gaseous CF2ClI⁻, doublet, anion of: chlorodifluoroiodomethane by ωB97X-D3(BJ) -> distance from the carbon centre to a ligand fluorine atom 1.350 angstrom, C–Cl interatomic distance 1.810 angstrom, C–I interatomic distance 2.778 angstrom, θ_Cl-C-F 108 °, θ_Cl-C-I 117 °, angle subtended at C by two F atoms 106 °